Simulation summary

Task: estimate the hybrid DFT (HSE06) result for Ni replacing Zr (NiZr) in monoclinic zirconium(IV) oxide (P21/c) (charge -1, spin 1/2, about C1 symmetry, nucleus: O with 3 Zr at 2.13 to 2.39 Å and 1 Ni at 2.19 Å, 2.19 Å from the atom with the most spin).
Answer: isotropic ¹⁷O hyperfine constant A_iso -7.38 MHz, anisotropic ¹⁷O hyperfine coupling constant b (A∥ = a + 2b) 1.55 MHz, oxygen-17 quadrupole coupling constant (QCC) -2.88 MHz, ηQ 0.28, integrated spin magnetization in the atom's Voronoi volume -0.014 electrons and local s-channel spin population (PAW-sphere projection) 0.001 electrons